Computed values

Formula  Space group  System  Method  Magnetic moment [μB per atom]
(110)-oriented V2Cr2GaSe8 surface  Imm2  15.1 Å thick  HSEsol  0.69